the Sc-Ag-Zn compound Sc₂AgZn [No. 63] was studied in OFR2 (remark: doubtful: it includes the strain energy of another functional's geometry), where its formation enthalpy equals -0.33 eV atom⁻¹.

SnGe₅Se₅Te [No. 10] was studied in DFT (PBEsol), where its formation enthalpy equals -0.24 eV atom⁻¹.

Within GAM, C₁₀H₂F₄O₂S [No. 2] (remark: doubtful: it includes the strain energy of another functional's geometry) is found to have a formation enthalpy of -0.50 eV atom⁻¹.

Within MS-PBEl, Sr₄Ga₂C (strontium gallium carbide) [No. 141] (remark: doubtful: it includes the strain energy of another functional's geometry) is found to have a formation enthalpy of 0.12 eV atom⁻¹.

Within N12, ordered SnCd₀.₅Hg₀.₅S₂ [No. 10] (remark: doubtful: it includes the strain energy of another functional's geometry) is found to have a formation enthalpy of -0.18 eV atom⁻¹.

Mg3Pt2Cd2 [R-3m] was studied in rSCAN (remark: doubtful: it includes the strain energy of another functional's geometry), where its formation enthalpy equals -0.52 eV atom⁻¹.

Within HSE06+D3(BJ), GaBiSe₂Te [No. 156] (remark: doubtful: it includes the strain energy of another functional's geometry) is found to have a formation enthalpy of -0.36 eV atom⁻¹.

Within DFT (PBEsol), BaCuCrF₆ (barium copper chromium fluoride) [No. 5] is found to have a formation enthalpy of -2.62 eV atom⁻¹.

Within DFT (PBEsol), Ta₂P (tantalum phosphide) [No. 62] is found to have a formation enthalpy of -0.74 eV atom⁻¹.

YCuC (yttrium copper carbide) [No. 131] was studied in DFT (LDA) (remark: doubtful: it includes the strain energy of another functional's geometry), where its formation enthalpy equals -0.19 eV atom⁻¹.

Within DFT (LDA), SnZnSeTe [P21/m] (remark: doubtful: it includes the strain energy of another functional's geometry) is found to have a formation enthalpy of -0.28 eV atom⁻¹.

Within vdW-DF-C09, AgIn3Sb2Te2 [P-4m2] is found to have a formation enthalpy of -0.09 eV atom⁻¹.

YRu3AlSn [P6/mmm] was studied in DFT (r2SCAN), where its formation enthalpy equals -0.27 eV atom⁻¹.

Mg5BeNiO8 [Immm] was studied in DFT (r2SCAN), where its formation enthalpy equals -2.48 eV atom⁻¹.

CoAgRu6 [P2/m] was studied in DFT (r2SCAN), where its formation enthalpy equals 0.28 eV atom⁻¹.

the Cu-Zn-Ga compound Cu₆ZnGa [No. 187] was studied in DFT (r2SCAN), where its formation enthalpy equals -0.09 eV atom⁻¹.

HfWCN [No. 156] was studied in hybrid DFT (HSE06) (remark: doubtful: it includes the strain energy of another functional's geometry), where its formation enthalpy equals -0.37 eV atom⁻¹.

PoBiBr [No. 156] was studied in r2SCAN+rVV10, where its formation enthalpy equals -0.60 eV atom⁻¹.

Within DFT (LDA), ordered AsSbSe₁.₅Te₁.₅ [No. 10] is found to have a formation enthalpy of -0.10 eV atom⁻¹.

AgAuNiBi [P3m1] was studied in DFT (PBEsol), where its formation enthalpy equals 0.32 eV atom⁻¹.

Within DFT (PBEsol), the Ca-Gd-Ir compound Ca₂GdIr [No. 63] is found to have a formation enthalpy of -0.35 eV atom⁻¹.

Within MS0, TiOI₂ [No. 160] (remark: doubtful: it includes the strain energy of another functional's geometry) is found to have a formation enthalpy of -1.37 eV atom⁻¹.

Within r2SCAN-L, Nb3Ru3Ga2 [R3m] (remark: doubtful: it includes the strain energy of another functional's geometry) is found to have a formation enthalpy of -0.33 eV atom⁻¹.

Within PET-OMat-S (machine-learned potential), the Nb-Ru-Cu compound NbRuCu₄ [No. 216] is found to have a formation enthalpy of 0.01 eV atom⁻¹.

Ca2AuZn2 [Immm] was studied in DFT (r2SCAN) (remark: doubtful: it includes the strain energy of another functional's geometry), where its formation enthalpy equals -0.49 eV atom⁻¹.

Within PET-OMAD-S (machine-learned potential), Hg₃STe₂ [No. 44] is found to have a formation enthalpy of -0.14 eV atom⁻¹.

Within PET-OMat-S (machine-learned potential), the Fe-Pt-Ni compound Fe₃PtNi₁₂ [No. 123] is found to have a formation enthalpy of -0.08 eV atom⁻¹.

Ge₂W [No. 139] was studied in PET-MAD-S 1.6 (machine-learned potential), where its formation enthalpy equals 0.13 eV atom⁻¹.

CrRh2Sn [Fm-3m] was studied in DFT (PBEsol), where its formation enthalpy equals -0.23 eV atom⁻¹.

Within optB86b-vdW, the Hf-Mo-Mn compound Hf₂MoMn₃ [No. 166] is found to have a formation enthalpy of -0.25 eV atom⁻¹.

ordered Ta₀.₅Nb₀.₅Co₂ [No. 216] was studied in DFT (r2SCAN), where its formation enthalpy equals -0.03 eV atom⁻¹.

Lu3HfN4 [Cmmm] was studied in DFT (PBEsol), where its formation enthalpy equals -2.01 eV atom⁻¹.